DFT results

ordered Mg₀.₅Cd₀.₅SiP₂ (I4̄) was studied in HSEsol, where its mean electron mass equals 0.36 electron masses.

Within LMBJ, BaPtAs2O8 (C2/m) (remark: doubtful) is found to have a mean electron mass of 1.64 electron masses.

Within r2SCAN+D3(BJ)-ATM, Ba1 Hf1 O8 Sb2 (C2/m) is found to have a mean electron mass of 0.47 electron masses.

Within r2SCAN meta-GGA, Cd3 Pb1 S1 Se2 Te1 (Cm) is found to have a mean electron mass of 0.31 electron masses.

CaGa2P2O7 (R32) was studied in r2SCAN+rVV10 (remark: doubtful), where its mean electron mass equals 1.11 electron masses.

Cd1 P1 Se1 Te2 (C2/m) was studied in r2SCAN+D3(BJ), where its mean electron mass equals 0.36 electron masses.

Within r2SCAN+D3(BJ), lanthanum yttrium scandium oxide (La₂YScO₆) (P6̄m2) is found to have a mean electron mass of 0.56 electron masses.

Within DFT (PBEsol), AsGaO2S (P4mm) is found to have a mean electron mass of 0.26 electron masses.

Ba2 O2 Te1 (C2/m) was studied in MS-PBEl, where its mean electron mass equals 0.46 electron masses.

Br5 Cl1 Ge1 Rb1 Sc1 (P1) was studied in DFT (PBEsol) (remark: doubtful), where its mean electron mass equals 7.99 electron masses.

Within r2SCAN meta-GGA, ordered Mg₀.₂Zn₀.₈Se₀.₂S₀.₄Te₀.₄ (Cm) is found to have a mean electron mass of 0.17 electron masses.

Within BEEF-vdW, barium hafnium palladium oxide (Ba₂HfPdO₆) (Fm3̄m) (remark: doubtful) is found to have a mean electron mass of 0.43 electron masses.

Within r2SCAN meta-GGA, zinc lead telluride (Zn₂Pb₃Te₅) (I4̄m2) is found to have a mean electron mass of 1.17 electron masses.

calcium thorium sulfide (Ca₂ThS₄) (Cmmm) was studied in r2SCAN meta-GGA, where its mean electron mass equals 0.65 electron masses.

Within r2SCAN meta-GGA, ordered LiTlS₀.₅Te₀.₅Se (P1) is found to have a mean electron mass of 0.21 electron masses.

Within r2SCAN meta-GGA, ordered BeCd₀.₅Hg₀.₅Se₂ (I4̄) is found to have a mean electron mass of 0.17 electron masses.

Within DFT (PBEsol), BeZn2STe2 (P63mc) is found to have a mean electron mass of 0.16 electron masses.

LiRhS2 (P-3m1) was studied in r2SCAN meta-GGA, where its mean electron mass equals 0.60 electron masses.

F2 Se1 Te1 Y2 (C2/m) was studied in r2SCAN meta-GGA (remark: doubtful), where its mean electron mass equals 0.51 electron masses.

Within r2SCAN+D3(BJ)-ATM, Cs1 F2 Fr2 H1 (C2/m) is found to have a mean electron mass of 0.42 electron masses.

Cu2ZnSiSe2Te2 (Fmm2) was studied in HSE06 hybrid DFT, where its mean electron mass equals 0.24 electron masses.

Within r2SCAN+rVV10, Bi1 F1 Te1 (P3m1) (remark: doubtful) is found to have a mean electron mass of 0.24 electron masses.

Within HSE06 hybrid DFT, Bi1 Br1 Mg1 S2 (C2/m) is found to have a mean electron mass of 0.41 electron masses.

Within HSE06 hybrid DFT, ordered Sc₀.₅In₀.₅N (P4/nmm) is found to have a mean electron mass of 0.35 electron masses.

ordered CaSn₀.₅Si₀.₅As₂ (I4̄) was studied in HISS, where its mean electron mass equals 0.51 electron masses.

La3YSe6 (P3m1) was studied in r2SCAN meta-GGA, where its mean electron mass equals 0.69 electron masses.

Within r2SCAN meta-GGA, Ba1 Ca1 Ge1 S4 (P2₁/m) is found to have a mean electron mass of 0.87 electron masses.

Within r2SCAN meta-GGA, lithium strontium telluride (Li₂SrTe₂) (P3̄m1) is found to have a mean electron mass of 0.57 electron masses.

Br2 I2 Mn1 Pb1 (C2/m) was studied in r2SCAN+rVV10 (remark: doubtful), where its mean electron mass equals 1.29 electron masses.

Within r2SCAN meta-GGA, barium gold tin telluride (BaAu₂SnTe₄) (I222) is found to have a mean electron mass of 0.32 electron masses.

calcium magnesium telluride (CaMgTe₂) (R3̄m) was studied in LMBJ, where its mean electron mass equals 0.41 electron masses.

ordered CaCu₂Te₁.₅Se₀.₅ (Cm) was studied in r2SCAN meta-GGA, where its mean electron mass equals 0.21 electron masses.